First-principles data

WC gives Ca₄YScS₆ (C2/m) an electronic DOS in a window of about ±0.4 eV centered on the Fermi energy of 0.334 states/eV per atom.

DFT-HSE06 gives LiAu (P4/mmm) (3 + 3 superlattice) an electronic DOS in a window of about ±0.4 eV centered on the Fermi energy of 0.216 states/eV per atom.

DFT-PBEsol predicts that Hf₅Zn (P4/mmm) has an electronic DOS in a window of about ±0.4 eV centered on the Fermi energy of 1.094 states/eV per atom.

DFT (LDA) gives In₂AlGaN₃As (Cm) an electronic DOS in a window of about ±0.4 eV centered on the Fermi energy of 0.137 states/eV per atom.

AM05 gives ZrVCoSi₂ (I4̄m2) an electronic DOS in a window of about ±0.4 eV centered on the Fermi energy of 0.896 states/eV per atom, a spin polarisation in the vicinity of the Fermi level of 13.43 % and a maximum spin magnetic moment on a single atom of 1.037 μ_B.

SCAN+rVV10 gives NiSe (Fm3̄m) an electronic DOS in a window of about ±0.4 eV centered on the Fermi energy of 0.682 states/eV per atom.

DFT-PBEsol predicts that V₃In (P4/mmm) has an electronic DOS in a window of about ±0.4 eV centered on the Fermi energy of 0.793 states/eV per atom and an ω_max(Γ) of the simulation cell of 302.0 cm^-1.

DFT (LDA) predicts that L10 ZnPt (in the unit cell of MnPt) has an electronic DOS in a window of about ±0.4 eV centered on the Fermi energy of 0.262 states/eV per atom.

AM05 gives Sc3Ti3Ru2Al4 (I4/mmm) (+2.25% shear strain between [100] and [001]) an electronic DOS in a window of about ±0.4 eV centered on the Fermi energy of 0.810 states/eV per atom.

rev-vdW-DF2+SOC predicts that CrRh₂Sn (I4/mmm) ([110] axis strained uniaxially by +1%) has an electronic DOS in a window of about ±0.4 eV centered on the Fermi energy of 0.644 states/eV per atom, a maximum spin magnetic moment on a single atom of 2.831 μ_B and a largest magnitude of the atomic orbital moment μL of 0.022 μ_B.

vdW-DF-C09 predicts that Lu₁₀CuAu (I4/mmm) ([001] axis strained uniaxially by +2.4%) has an electronic DOS in a window of about ±0.4 eV centered on the Fermi energy of 1.294 states/eV per atom.

rVV10 predicts that Ge₃SbGaTe₆ (R3m) has an electronic DOS in a window of about ±0.4 eV centered on the Fermi energy of 0.380 states/eV per atom.

mBEEF predicts that MgCdPd₃Si (R3m) has an electronic DOS in a window of about ±0.4 eV centered on the Fermi energy of 0.260 states/eV per atom.

MS2 gives AgMg₅ (P6̄2m) an electronic DOS in a window of about ±0.4 eV centered on the Fermi energy of 0.296 states/eV per atom.

DFT-HSE06 predicts that Ba₈NiPt₃ (R3̄m) has an electronic DOS in a window of about ±0.4 eV centered on the Fermi energy of 0.529 states/eV per atom and a ΔE_mix vs. R3̄m Ba₂Pt and R3̄m Ba₂Ni of 1.426 meV atom⁻¹.

DFT-PBEsol gives Fe₂Pd₃Ag (P4/mmm) an electronic DOS in a window of about ±0.4 eV centered on the Fermi energy of 0.743 states/eV per atom, a spin polarisation in the vicinity of the Fermi level of -52.51 %, an ω_max(Γ) of the simulation cell of 255.8 cm^-1 and a maximum spin magnetic moment on a single atom of 2.998 μ_B.

DFT (LDA) gives Sn₄P₇N (R3) an electronic DOS in a window of about ±0.4 eV centered on the Fermi energy of 0.273 states/eV per atom.

DFT (LDA) gives Sn₅GeSi₃C₃ (Cm) ((010) in-plane biaxial strain of +1%) an electronic DOS in a window of about ±0.4 eV centered on the Fermi energy of 0.103 states/eV per atom, a strain energy of 2.584 meV atom⁻¹ and a mean in-plane stress σ∥ (positive = tensile) of 2.059 GPa.

AM05 predicts that Mn₂FeHf₃Sb₆ (P3̄1m) has an electronic DOS in a window of about ±0.4 eV centered on the Fermi energy of 0.717 states/eV per atom, a spin polarisation in the vicinity of the Fermi level of -19.91 % and a maximum spin magnetic moment on a single atom of 3.541 μ_B.

r2SCAN-L predicts that CuNi2Si (P4/mmm) has an electronic DOS in a window of about ±0.4 eV centered on the Fermi energy of 0.504 states/eV per atom.

r2SCAN+D3(BJ)-ATM gives W₂Ti₂GeSi₇ (P4mm) an electronic DOS in a window of about ±0.4 eV centered on the Fermi energy of 0.311 states/eV per atom.

DFT-PBEsol predicts that NbVBr₆ (I4/mmm) has an electronic DOS in a window of about ±0.4 eV centered on the Fermi energy of 0.733 states/eV per atom and an ω_max(Γ) of the simulation cell of 224.8 cm^-1.

DFT (LDA) predicts that Ti₂SnAsTe₂ (P4̄m2) has an electronic DOS in a window of about ±0.4 eV centered on the Fermi energy of 0.626 states/eV per atom.

vdW-DF-cx gives GaAl₅N₅P (P3m1) ((0001) in-plane biaxial strain of +1%) an electronic DOS in a window of about ±0.4 eV centered on the Fermi energy of 0.080 states/eV per atom.

SOGGA predicts that AlSe (Fm3̄m) has an electronic DOS in a window of about ±0.4 eV centered on the Fermi energy of 0.416 states/eV per atom and an ω_max(Γ) of the simulation cell of 188.6 cm^-1.

DFT-r2SCAN gives Ag4In3SnSb4 (Pm) (remark: doubtful: the k-mesh, or the interpolation on it, may be too coarse) an electronic DOS in a window of about ±0.4 eV centered on the Fermi energy of 0.396 states/eV per atom and an ω_max(Γ) of the simulation cell of 141.3 cm^-1.

DFT-HSE06 predicts that MnRu (Pmma) has an electronic DOS in a window of about ±0.4 eV centered on the Fermi energy of 0.768 states/eV per atom and an ω_max(Γ) of the simulation cell of 289.3 cm^-1.

LAK predicts that WTiMo₂Te₈ (Pmm2) (at 2 gigapascals) has an electronic DOS in a window of about ±0.4 eV centered on the Fermi energy of 0.376 states/eV per atom.

N12 gives Sr₃Ca₃Pt₃Ag₂Au (C2) ((100) in-plane biaxial strain of -1.2%) an electronic DOS in a window of about ±0.4 eV centered on the Fermi energy of 0.419 states/eV per atom, a strain energy of 2.649 meV atom⁻¹ and a mean in-plane stress σ∥ (positive = tensile) of -1.286 GPa.

DFT-HSE06 predicts that Nb₃CN₂ (Amm2) has an electronic DOS in a window of about ±0.4 eV centered on the Fermi energy of 0.189 states/eV per atom.

PBEsol+SOC predicts that Hf2ZrTa3Fe6 (Cmmm) has an electronic DOS in a window of about ±0.4 eV centered on the Fermi energy of 0.770 states/eV per atom, a maximum spin magnetic moment on a single atom of 0.775 μ_B and a largest magnitude of the atomic orbital moment μL of 0.027 μ_B.

DFT-HSE06 predicts that GaIn4As4N (Imm2) has an electronic DOS in a window of about ±0.4 eV centered on the Fermi energy of 0.033 states/eV per atom.